DFT results

compound  space group  system  method  remark  result
ScIn2Al  P4/mmm  -  HSE12s  -  electronic DOS in a window of about ±0.2 eV centered on the Fermi energy 0.449 states/eV per atom; Hill shear modulus 35.94 GPa; Young's modulus E in the Hill approximation 92.34 GPa; C11 130.6 GPa; C12 41.62 GPa; C13 44.88 GPa
Nb3Mo2Rh  P4/mmm  -  rSCAN  -  electronic DOS in a window of about ±0.2 eV centered on the Fermi energy 0.632 states/eV per atom
TiMoN  Pmn21  -  r2SCAN meta-GGA  -  electronic DOS in a window of about ±0.2 eV centered on the Fermi energy 0.503 states/eV per atom; isotropically averaged Drude plasma energy 4.387 eV; product of resistivity and electron mean free path, averaged over directions 11.26 10⁻¹⁶ Ω m²
Sc2MnNi2Sn  P-3m1  -  v2-sregTM  -  electronic DOS in a window of about ±0.2 eV centered on the Fermi energy 0.698 states/eV per atom; spin polarization P close to the Fermi level -13.24 %; maximum local spin moment 3.642 μ_B
In3RhGa2  Immm  on the lattice of Mg3RhGa2  optB86b-vdW  -  electronic DOS in a window of about ±0.2 eV centered on the Fermi energy 0.463 states/eV per atom
VIrMn  P63/mmc  -  r2SCAN meta-GGA  -  electronic DOS in a window of about ±0.2 eV centered on the Fermi energy 1.065 states/eV per atom
Fe3Ag3O4  R-3m  -  PBEsol+SOC  not the ground state  electronic DOS in a window of about ±0.2 eV centered on the Fermi energy 0.858 states/eV per atom; maximum local spin moment 3.244 μ_B; maximum magnitude of the site-projected orbital moment 0.113 μ_B
HfVCS  P-6m2  on the lattice of HfNbCS  r2SCAN+SOC  -  electronic DOS in a window of about ±0.2 eV centered on the Fermi energy 0.495 states/eV per atom
Hf2ZrS4Te2  P3m1  -  HSE06+D3(BJ)  -  electronic DOS in a window of about ±0.2 eV centered on the Fermi energy 0.152 states/eV per atom; Hill shear modulus 29.05 GPa; Young's modulus E in the Hill approximation 70.35 GPa; C11 118.7 GPa; C12 21.15 GPa; C13 13.06 GPa
Co5Al2  R-3m  -  DFT-LDA  -  electronic DOS in a window of about ±0.2 eV centered on the Fermi energy 1.387 states/eV per atom; spin polarization P close to the Fermi level -71.33 %; maximum local spin moment 1.535 μ_B
Y2LuFeO  P4/mmm  at 15 GPa  r2SCAN+rVV10  -  electronic DOS in a window of about ±0.2 eV centered on the Fermi energy 0.893 states/eV per atom; spin polarization P close to the Fermi level -7.90 %; maximum local spin moment 2.843 μ_B
Au2NiGa  P4/mmm  on the lattice of Ir2NiGa  r2SCAN meta-GGA  -  electronic DOS in a window of about ±0.2 eV centered on the Fermi energy 0.350 states/eV per atom; mean Fermi velocity ⟨vF⟩ 6.090 10⁵ m/s; maximum local spin moment 0.000 μ_B